First-principles data

compound & system & method & remark & specific resistance added to the clean boundary's [fΩ m²] & specific resistance [fΩ m²] & mean electron reflection probability [%] & Landauer conductance per area [×10¹⁵ S/m²] \\
\hline
Co on the Ni site at the (111) twin boundary in MnP-type NiSi & segregant areal density 2.63 nm^-2 & PBEsol + Landauer transport & the same calculation in r2SCAN missed its lab check on pure metals' clean boundaries; the solute hardly binds there; the solute's site lies off the boundary plane; may not be converged & 0.1 & 1.57 & 49.4 & 0.3142 \\